DFT results

According to hybrid DFT (HSE06), near-interface trivalent silicon (two N back bonds, one O back bond), Si₄O₅N₂ on Si(001) (1.9 Å into the amorphous Si4O5N2 from interface 1, total charge +1, reaction: Si-H → bare Si + H on a nearby anion) (remark: one path at one site in one model; not checked against measurements) has an energy of the final state relative to the neutral passivated site alone and a hole at the valence edge of Si of 2.55 eV.